First-principles data

HgIn2SeTe3 (space group P1) by r²SCAN -> lowest optical phonon at the zone centre (negative if imaginary) 36.44 cm⁻¹
rhombohedral BaYB2O6 (space group R-3) by r²SCAN -> lowest optical phonon at the zone centre (negative if imaginary) 31.52 cm⁻¹
monoclinic Rb2AcBiS4 (space group P2/m) by MACE-MPA-0 (machine-learned potential) -> lowest optical phonon at the zone centre (negative if imaginary) -44.53 cm⁻¹
TaRhPtZn (space group I-4m2) by PET-OMat-S (machine-learned potential) -> lowest optical phonon at the zone centre (negative if imaginary) 121.2 cm⁻¹
monoclinic RbKSb2S4 (space group C2) by PBEsol -> lowest optical phonon at the zone centre (negative if imaginary) 42.27 cm⁻¹, mean electronic relative permittivity 5.481, long-wavelength refractive index (mean over directions) 2.341
M-type YTaO4, P = 3 GPa by r²SCAN -> lowest optical phonon at the zone centre (negative if imaginary) 118.2 cm⁻¹
tetragonal Ti4VPd3 (space group P4/mmm) by PET-MAD-S 1.6 (machine-learned potential) -> lowest optical phonon at the zone centre (negative if imaginary) 63.32 cm⁻¹
rutile VO2, P = 2.5 GPa by SevenNet-l3i5 (machine-learned potential) -> lowest optical phonon at the zone centre (negative if imaginary) 113.3 cm⁻¹
trigonal MgCdSSe (space group P3m1), +1% biaxial strain parallel to (0001) by r²SCAN -> lowest optical phonon at the zone centre (negative if imaginary) 28.37 cm⁻¹, mean electronic relative permittivity 4.824, long-wavelength refractive index (mean over directions) 2.196
rhombohedral GeSb2S4 (space group R-3m) by rVV10 -> lowest optical phonon at the zone centre (negative if imaginary) -44.93 cm⁻¹
tetragonal Zn4Si (space group I4/m) by HISS -> lowest optical phonon at the zone centre (negative if imaginary) 102.7 cm⁻¹
hexagonal Ca2AuCuP2 (space group P-6m2), -1% biaxial strain parallel to (10-10) by SevenNet-0 (machine-learned potential) -> lowest optical phonon at the zone centre (negative if imaginary) 34.94 cm⁻¹
tetragonal Hf3ZrCN3 (space group P4/mmm) by PBEsol -> lowest optical phonon at the zone centre (negative if imaginary) 108.7 cm⁻¹, resistivity from phonons at 300 K (in the basal plane) 13.63 μΩ cm, resistivity from phonons at 300 K (along c) 18.16 μΩ cm, electron-phonon coupling constant λ 0.625, electrons' mean free path at 300 K 6.273 nm
rhombohedral NaAgF6 (space group R-3) by SevenNet-l3i5 (machine-learned potential) -> lowest optical phonon at the zone centre (negative if imaginary) 80.82 cm⁻¹
tetragonal LiAlSiSe4 (space group I-4) by HSE06 -> lowest optical phonon at the zone centre (negative if imaginary) 77.44 cm⁻¹
C54 TiGe2 (space group Fddd), ε_biax = +2% in the (100) plane, all other strains zero by LDA -> lowest optical phonon at the zone centre (negative if imaginary) 88.88 cm⁻¹
tetragonal Ag2AuIn (space group P4/mmm) by r²SCAN -> lowest optical phonon at the zone centre (negative if imaginary) 65.89 cm⁻¹
monoclinic Cu2SiS3 (space group Cc), +1.2% uniaxial strain along [001] by PBEsol -> lowest optical phonon at the zone centre (negative if imaginary) 70.29 cm⁻¹
tetragonal Pb2AlNbO6 (space group P4/mmm) by MACE-MPA-0 (machine-learned potential) -> lowest optical phonon at the zone centre (negative if imaginary) -99.82 cm⁻¹
cubic V2MoRe (space group F-43m), same cell size and shape as V2MoCr by MACE-MPA-0 (machine-learned potential) -> lowest optical phonon at the zone centre (negative if imaginary) 234.3 cm⁻¹
trigonal Hf2TiS2Se4 (space group P3m1) by rVV10 -> lowest optical phonon at the zone centre (negative if imaginary) 19.34 cm⁻¹
trigonal Cd3Zn3S5Te (space group P3m1) by r²SCAN -> lowest optical phonon at the zone centre (negative if imaginary) 18.64 cm⁻¹
tetragonal Mg5ZnO6 (space group P-4m2), P = 3 GPa by PBEsol -> lowest optical phonon at the zone centre (negative if imaginary) 126.6 cm⁻¹, mean lattice thermal conductivity at 300 K 24.70 W/(m K), lattice thermal conductivity across the c axis at 300 K 23.59 W/(m K), lattice thermal conductivity along the c axis at 300 K 26.91 W/(m K), mean lattice thermal conductivity at 300 K with a single isotope of each element 25.88 W/(m K)
tetragonal CaZnPb2As4 (space group I-4) by PET-OMat-S (machine-learned potential) -> lowest optical phonon at the zone centre (negative if imaginary) 34.30 cm⁻¹
tetragonal Mn4Al3Si (space group P4/mmm), +1.5% biaxial strain parallel to (001) by PBEsol -> lowest optical phonon at the zone centre (negative if imaginary) 126.0 cm⁻¹
K2AgRhH6 (space group P-3m1), on the lattice of Rb2AgRhH6 by PBEsol -> lowest optical phonon at the zone centre (negative if imaginary) -28.46 cm⁻¹
orthorhombic CdPtSn2O6 (space group Cmmm), P = 1.5 GPa by PET-OMat-S (machine-learned potential) -> lowest optical phonon at the zone centre (negative if imaginary) 64.60 cm⁻¹
Ag2CuIn (space group F-43m) by PBEsol -> lowest optical phonon at the zone centre (negative if imaginary) 107.8 cm⁻¹
monoclinic Mg2Zn3Se3TeS (space group Cm) by PBEsol -> lowest optical phonon at the zone centre (negative if imaginary) 47.22 cm⁻¹
tetragonal LaHgAsO (space group P4/nmm) by PBEsol -> lowest optical phonon at the zone centre (negative if imaginary) 36.93 cm⁻¹
ZnZr3 (space group Cmcm) by PBEsol -> lowest optical phonon at the zone centre (negative if imaginary) -64.87 cm⁻¹
L12 NbRh3, +1.5% biaxial strain parallel to (110) by PBEsol -> lowest optical phonon at the zone centre (negative if imaginary) 133.4 cm⁻¹